First-principles data

Task: estimate the DFT-r2SCAN result for interstitial P (P_i) diffusion in sinoite (disilicon dinitride oxide) (path: the lowest for long-range travel along one line, charge -1) (remark: a rival form or path lies close; it may have changed its form; not checked against measurements).
Answer: migration energy at -2% biaxial strain in the (001) plane 1.350 eV